Q: What does transition-state theory on HSE06-D3(BJ)//r²SCAN+rVV10 give for the reaction SiH2Cl2(g) + Cl* → H* + SiHCl3(g) (exchange with a surface group; the two bonds swap partners) at a surface Ge atom on Cl-passivated Ge(001)-(2×1) (2.56 nm² surface cell) (remark: not checked against measurements)?
A: The log10 of the rate of crossing the barrier in s⁻¹ (from the gas at 1 Torr, per free site, 300 °C) is -7.9, the log10 of the rate of crossing the barrier in s⁻¹ (from the gas at 1 Torr, per free site, 400 °C) is -6.5, the log10 of the rate of crossing the barrier in s⁻¹ (from the gas at 1 Torr, per free site, 500 °C) is -5.5, the log10 of the rate constant of crossing the barrier in s⁻¹ (from the adsorbed state, 300 °C) is 0.8, the log10 of the rate constant of crossing the barrier in s⁻¹ (from the adsorbed state, 400 °C) is 2.5 and the log10 of the rate constant of crossing the barrier in s⁻¹ (from the adsorbed state, 500 °C) is 3.7.

Q: What does transition-state theory on r²SCAN+rVV10 give for the etch step (*O)2SiF2 + NF3(g) → (*O)SiF3 + *ONF2 (NF3 breaking the Si-O back bond) on a-SiO2 (4.1 F/nm²) (fourfold-coordinated Si, initially 1.56/1.58 Å from its F neighbors and 1.60/1.61 Å from its O neighbors, 1.61 Å bond dissociates, 1.45 nm² simulation cell) (remark: this method missed its lab check on barriers; a lower path may exist; one patch of a glass that a learned potential made; one site of one small amorphous model; the surface is metastable, as it has a lower form)?
A: The log10 of the rate of crossing the barrier in s⁻¹ (from the gas at 1 Torr, per free site, 25 °C) is -26.6, the log10 of the rate of crossing the barrier in s⁻¹ (from the gas at 1 Torr, per free site, 250 °C) is -14.1, the log10 of the rate of crossing the barrier in s⁻¹ (from the gas at 1 Torr, per free site, 600 °C) is -7.2, the log10 of the rate constant of crossing the barrier in s⁻¹ (from the adsorbed state, 25 °C) is -21.0, the log10 of the rate constant of crossing the barrier in s⁻¹ (from the adsorbed state, 250 °C) is -6.6 and the log10 of the rate constant of crossing the barrier in s⁻¹ (from the adsorbed state, 600 °C) is 1.1.